Simulation summary

Within r²SCAN, TiVC2 in R-3m is found to have a magnetic moment per atom of 0.0 Bohr magnetons per atom.

Cd2SeTe(001) with a Ga overlayer was studied in r2SCAN with HSE06 band edges (remark: this method failed a lab check: a barrier's change between two contacts on one III–V crystal; this method failed a lab check: a barrier's change between two nitrides or other such compounds on Si or Ge), where its φBn equals -0.0877 eV and its φBp equals 1.18 eV.

Within r²SCAN, trirutile Al2TeO6 is found to have a B0 of 228 GPa.

Within r2SCAN+rVV10, LiYF4(112) with an Ag(111) overlayer is found to have an equilibrium interface separation deq of 2.43 Å.

a rhombohedral LiTaO3(11-20)/tetragonal GeO2(100) junction was studied in r2SCAN+rVV10 with HSE06 band edges, where its hole barrier from LiTaO3 into GeO2 equals -0.865 eV and its electron barrier from GeO2 into LiTaO3 equals 0.629 eV.

Within r2SCAN+rVV10 with HSE06 band edges, a monoclinic Pd5B2(201) contact on rhombohedral B(10-11), fit 2 (remark: this method failed a lab check: a barrier's change between two metals on one substrate) is found to have a φBn of 1.71 eV and a φBp of 0.341 eV.

ZnO/MgxZn1−xO (x = 0.125) on ZnO(10−10) was studied in HSE06+SOC (remark: this method failed a lab check: barrier for holes), where its hole barrier from ZnO into Mg0.125Zn0.875O equals 0.105 eV.

Within HSE06+SOC, In0.5625Al0.4375As/In0.1875Ga0.8125Sb on AlAs0.25Sb0.75(110) is found to have an electron barrier from In0.5625Al0.4375As into In0.1875Ga0.8125Sb of 0.525 eV, a hole barrier from In0.5625Al0.4375As into In0.1875Ga0.8125Sb of -0.924 eV, a calculated Eg(In0.5625Al0.4375As) of 0.908 eV and a calculated Eg(In0.1875Ga0.8125Sb) of 0.509 eV.

Within r²SCAN, PdHfO4 in Pnc2 is found to have a modulus of elasticity in shear of 74 GPa and an elastic modulus (E) of 197 GPa.

the TiO2(112) (I41/amd)/hexagonal GaN(11-20) interface was studied in r2SCAN+rVV10, where its interfacial work of separation equals 2.08 J/m², its minimum interfacial distance equals 1.85 Å and its interfacial dipole energy equals 0.838 eV.

Within r²SCAN, MoNiP in P-62m is found to have a magnetic moment per atom of 0.0 Bohr magnetons per atom.

Within r2SCAN+rVV10 with HSE06 band edges, single-layer WSe2/Ga(010) (remark: this method failed a lab check: a barrier's change between two contacts, against spectra) is found to have a φBn of 0.817 eV and a φBp of 0.932 eV.

Within r²SCAN, B2 ScAl is found to have a density ρ of 3.12 g/cm^3, an energy above the lowest-energy combination of other phases of 6 meV per atom, a cohesive energy (E_coh) of 4.28 eV atom⁻¹ and a density of states at the Fermi energy of 0.36 per eV per atom.

Within r2SCAN+rVV10, the cubic LaB6(111)/cubic LaS(100) interface is found to have an interfacial work of separation of 1.16 J/m², a minimum interfacial distance of 2.70 Å and a CPD of 2.03 eV.

Within r2SCAN+rVV10 with HSE06 band edges, a cubic SrO(100)/cubic Dy2O3(110) junction (remark: 4f levels left out) is found to have a hole barrier from SrO into Dy2O3 of 0.708 eV and an electron barrier from Dy2O3 into SrO of -0.00973 eV.

Within r2SCAN+rVV10, Cmcm Zr3AlN(010) on P213 RuSi(110) is found to have a minimum interfacial distance of 2.52 Å and an interfacial dipole energy of -1.36 eV.